PBE run on Al3InO6 (R-3, #148) finished: me* = 0.36 m0
MACE-MPA-0 (machine-learned potential) run on Ba2NbTaO6 (P4/mmm) (remark: without LO-TO splitting) finished: maximum zone-center phonon frequency (no LO-TO splitting) = 503 cm^-1
PBE run on CrSi2 (P6422), +1.2% uniaxial strain along [0001] finished: frequency of the lowest Γ-point optical mode (negative values denote imaginary frequencies) = 202.6 cm^-1
SCAN run on Mg2N4SiSn (I-4, #82) finished: calculated bandgap = 2.55 eV